First-principles data

## AlMe3 adsorbed on bare Cu(111), coverage 1.14 per nm², intact
rev-vdW-DF2 results
length of the shortest adsorbate-to-surface Al-Cu bond: 2.55 angstrom